We ran r2SCAN on B6SrTcV in Imm2 and found that its mass per unit volume is 5.48 g/cc, its formation energy with respect to competing phases is 107 meV atom⁻¹, its cohesion energy is 6.01 eV/atom and its total density of states (TDOS) at EF is 0.32 per eV per atom.
When FeLiSe2 in I-42d is calculated with HSE06, the magnetization M is 0.0 μB/atom.
We ran r2SCAN on TeO2 in Pc and found that its E_form is -1.0 eV/atom. When TeO2 (P41212) is measured, the formation enthalpy is -323.42 kJ/mol (298 K).
When F39K35 in P-1 is calculated with r²SCAN+rVV10, the G-modulus is 10 GPa and the Young's modulus is 26 GPa.
When LiTl2FeCl6 in P4/mbm (transition: Néel) is calculated with r²SCAN+U+rVV10 fit to orders, the mean-field T_N from exchange constants fitted to magnetic orderings is 557 K, the Weiss constant from a fit to ordered spin states is -584 K, the magnon bandwidth W from a fit to the energies of magnetic configurations is 58 meV and the spin-wave velocity vsw from exchange constants fitted to different magnetic orders is 29.7 km s⁻¹.
We ran HSEsol on Mg4CdS5 in I4/m and found that its average volume per atom is 18 Å^3/atom.
We ran r2SCAN on O6Tc2Th in P-31m and found that its average volume per atom is 13 Å^3/atom.
We ran r2SCAN on Gd6MnBi2 in P-62m and found that its largest atomic magnetic moment is 7.52 Bohr magnetons, its magnetization is 1.91 T, its absolute spin polarisation at the Fermi level is 4 % and its magnetic energy difference ΔE = E_other − EFM (lowest-energy other order) is -205 meV per magnetic atom.
We ran r2SCAN on RhZn13 in C2/m and found that its magnetization M is 0.0 μB/atom.
When rocksalt CsF in Fm-3m (share: 45) is calculated with PBE0 with 45% exact exchange, the PBE0 band gap with 45% exact exchange is 10.21 eV. Experiment gives it a band gap of 9.8 eV (single crystal, direct).
We ran HSE06 on Hg2MoO5 in P-1 and found that its calculated energy gap is 3.0 eV.
We ran r²SCANh on ordered MgSe0.2S0.8 in I4/m and found that its E_form is -1.7 eV/atom.
We ran r²SCAN+U on Cr2F12Rb4Sc in Imma and found that its mass per unit volume is 3.91 g/cc and its formation energy with respect to competing phases is 28 meV atom⁻¹.
When LiZrSe2Cl in P-3m1 is calculated with r²SCAN+rVV10, the E_form is -1.8 eV/atom.
We ran PBE on CoF4O2W in C2 and found that its largest atomic magnetic moment is 2.57 Bohr magnetons, its magnetization is 0.28 T and its magnetic energy difference ΔE = E_other − EFM (lowest-energy other order) is -5 meV per magnetic atom.
When LuWO2 in Fm-3m is calculated with r2SCAN, the calculated energy gap is 0.0 eV.